Simulation summary

[phonons alone in r²SCAN, at 300 K] NaPbPt6O8 (Pm-3): mean free path of electrons at 300 K in r2SCAN = 18.6 nm
[DFT-r2SCAN] tetragonal Li2CaO (P4/nmm, no. 129), (110) surface plane: work function = 2.40 eV
[DFT-PBEsol] Au3Si4P4H (R3m): volume = 19.9 Å³ per atom
[DFT-r2SCAN] rhombohedral As2Te2O9 (R-3c, no. 167): volume = 12.5 Å³ per atom